| Crystal | Space group | Theory | Remark | E_f [eV per atom] | measured |
|---|---|---|---|---|---|
| CdCa2Te3 | P-3m1 | LDA | - | -1.17 | - |
| YB2C2 | I4/mcm | PBEsol | - | -0.49 | - |
| BiZn2Ba2SbF2 | P4mm | PBEsol | - | -1.76 | - |
| MnCu2Sb | Fm-3m | PBEsol | - | 0.27 | - |
| IrLaAs2 | R-3m | TM | - | -0.97 | - |
| KBaBiWO6 | F-43m | r2SCAN | - | -2.31 | - |
| HgGaAlS3Se | P1 | r²SCAN+D3(BJ) | doubtful: it includes the strain energy of another functional's geometry | -0.85 | - |
| SrS2O6 | R3 | r²SCAN+D3(BJ)-ATM | - | -1.90 | - |
| BiAgFr2Br6 | Fm-3m | GAM | doubtful: it includes the strain energy of another functional's geometry | -1.20 | - |
| Ga3Ag2Ca | P6/mmm | TM | - | -0.28 | - |
| BiSnTe3 | R-3 | r²SCAN+D3(BJ)-ATM | - | -0.21 | - |
| K3H2F | P-3m1 | PBEsol+D3(BJ) | doubtful: it includes the strain energy of another functional's geometry | -1.12 | - |
| PtSnS2Se2 | Imm2 | r2SCAN | - | -0.47 | - |
| alpha-TiBr3 | - | r2SCAN | doubtful: it includes the strain energy of another functional's geometry | -1.58 | formation enthalpy = -131.5 kcal/mol (BiI3 type, 298 K) |
| PtAg | P-6m2 | RPA@r²SCAN | - | -0.06 | - |
| GaInLi2Te4 | I-4 | PBEsol | - | -0.58 | - |
| PtTiNbSe6 | P3m1 | optB88-vdW | doubtful: it includes the strain energy of another functional's geometry | -0.76 | - |
| Ru3NbTa | Cmcm | HSE06 | - | -0.39 | - |
| AlIrRuHf | F-43m | LDA | - | -0.92 | - |
| Ga2Mg2O5 | R3m | SevenNet-l3i5 (machine-learned potential) | - | -2.17 | - |
| PtBaNa2O4 | I-4m2 | HSE06 | - | -1.36 | - |
| Mg3Be2Se5 | R3m | LAK | doubtful: it includes the strain energy of another functional's geometry | -1.11 | - |
| Mo2W2Ta | I4/mmm | r2SCAN | - | -0.08 | - |
| CuIn4AlS8 | P-42m | HSE06 | - | -0.75 | - |